C$_{5}$H$_{13}$N$_{3}$O$_{3}$ (P$\bar{1}$), biaxial ε$_{∥}$ = -1%, (001) plane
functional: HSE06+D3(BJ)
remark: doubtful
orientationally averaged effective hole mass (harmonic average): 7.657 m_0

Bi$_{3}$SbS$_{3}$ (P2$_{1}$/m), biaxial ε$_{∥}$ = -1%, (100) plane
functional: LDA
orientationally averaged effective hole mass (harmonic average): 0.477 m_0